Simulation summary

monoclinic Sr₂Ir₂Ge (C2/c, no. 15) was studied in DFT-r2SCAN, where its shear modulus μ equals 37 GPa and its tensile modulus equals 97 GPa.
Within DFT-r2SCAN, Gd₂Ti₂O₇ pyrochlore is found to have a shear modulus μ of 107 GPa and a tensile modulus of 273 GPa.